First-principles data

Formula, Space group, System, Theory, Surface energy σ [J m-2]
tetragonal NdNi2As2(001) surface, I4/mmm, "top layer half a plane of Nd, then As", r²SCAN, 1.1